With r2SCAN meta-GGA, we obtain for a neutral missing Hf atom in cubic HfMn₄Ga intermetallic (F4̄3m) (24-atom cell) (remark: doubtful: the cell may not be fully relaxed) a N(E) within ~0.4 eV of E_F of 1.056 states/eV per atom, a spin polarization P close to the Fermi level of 14.77 %, a total magnetic moment per cell of 31.07 Bohr magnetons and a maximum atom-resolved spin moment of 2.570 Bohr magnetons.

Calculations on rhombohedral lanthanum platinum aluminum silicide (La₂PtAl₆Si₄) (R3̄m) with DFT (PBEsol) yield a N(E) within ~0.4 eV of E_F of 0.298 states/eV per atom.

Calculations on Cd substituting for Al (14-fold site) in PtNi2Al3 (P4/mmm) (1 in 12) with HSE06 hybrid DFT yield a N(E) within ~0.4 eV of E_F of 0.282 states/eV per atom.

Calculations on monoclinic ZrMoTiSe₃Te₃ (Cm) with r²SCAN+rVV10 yield a N(E) within ~0.4 eV of E_F of 0.569 states/eV per atom.

With r2SCAN meta-GGA, we obtain for triclinic Cu₂C₃S₃ (P1̄) (remark: doubtful: the average over energy may be far from the value at the Fermi level itself, and can even change the other way) a N(E) within ~0.4 eV of E_F of 0.199 states/eV per atom.

Calculations on a neutral missing Al atom in tetragonal Ti₂Pd₂Au₂InAl (P4̄m2) (32-atom cell) with r²SCAN+SOC (remark: doubtful: the average over energy may be far from the value at the Fermi level itself, and can even change the other way) yield a N(E) within ~0.4 eV of E_F of 0.589 states/eV per atom.

With r²SCAN+rVV10, we obtain for a neutral Ir-on-Ru antisite (site 1 of 2) in Ru2IrCuAl4 (P4/mmm) (32-atom cell) a N(E) within ~0.4 eV of E_F of 0.259 states/eV per atom.

With HSE12s, we obtain for orthorhombic CaSn₂Bi₂ intermetallic (Cmcm) a N(E) within ~0.4 eV of E_F of 0.344 states/eV per atom.

Calculations on orthorhombic ordered Hf₀.₇₅Ti₀.₂₅Bi (Pmmn) with SCAN+rVV10 yield a N(E) within ~0.4 eV of E_F of 0.755 states/eV per atom.

With r2SCAN meta-GGA, we obtain for Mn3FeAl2B4 (Cm) (remark: doubtful) a N(E) within ~0.4 eV of E_F of 0.314 states/eV per atom, a spin polarization P close to the Fermi level of 18.61 %, a maximum atom-resolved spin moment of 1.738 Bohr magnetons and an alloy formation enthalpy from the Cmmm parent compounds Mn₂AlB₂ and Fe₂AlB₂ of -7.621 meV per atom.

Calculations on Ga substituting for Nb (12-fold site) in tetragonal niobium telluride (Nb₅Te₄) (I4/m) (1 in 25) with HSE06 hybrid DFT yield a N(E) within ~0.4 eV of E_F of 0.255 states/eV per atom.

With GFN1-xTB (tight binding), we obtain for a neutral missing Pt atom (site 2 of 3) in trigonal ZrPt₃S₂Se₆ (P3m1) (36-atom cell) a N(E) within ~0.4 eV of E_F of 0.565 states/eV per atom.

With r2SCAN meta-GGA, we obtain for Ge substituting for As in Sr2Ru2As2N (C2/m) (1 in 8) a N(E) within ~0.4 eV of E_F of 0.476 states/eV per atom.

Calculations on monoclinic Sb₃Te₂ (C2/m) with SG4 yield a N(E) within ~0.4 eV of E_F of 0.479 states/eV per atom.

With vdW-DF2, we obtain for As substituting for Ru in tetragonal Ru₂Al₃ intermetallic (I4/mmm) (5.56% As) a N(E) within ~0.4 eV of E_F of 0.267 states/eV per atom.

Calculations on cubic plutonium bismuth antimonide (Pu₄Bi₃Sb) (Pm3̄m) with BEEF-vdW yield a N(E) within ~0.4 eV of E_F of 3.346 states/eV per atom, a spin polarization P close to the Fermi level of 88.23 %, a maximum atom-resolved spin moment of 5.206 Bohr magnetons and an alloy formation enthalpy from the Fm3̄m parent compounds PuBi and PuSb of 5.751 meV per atom.